Simulation summary

compound; symmetry; theory; remark; ΔEf [eV per atom]
LaSiGeNbO₈; I-4m2; DFT (PBE); doubtful: it includes the strain energy of another functional's geometry; -2.5
IrPtGeSi; Pm; DFT (PBEsol); doubtful: it includes the strain energy of another functional's geometry; -0.6